amorphous InGaZnO₄ with a low mass density of 4.75 g cm⁻³, Ga atom (bonded to 4 O at 1.84 to 1.86 Å), undefected host, quenched structure no. 1 | r2SCAN with semicore states (remark: such values missed their lab check; a learned potential made the glass) | quadrupole coupling C_Q of ⁷¹Ga 18.6 MHz